FeCo8Se6S2 [I4/mmm] was studied in PBE (remark: doubtful: it includes the strain energy of another functional's geometry), where its energy of mixing from FeCo8S8 and FeCo8Se8 in the Fm-3m structure equals 10.74 meV/atom.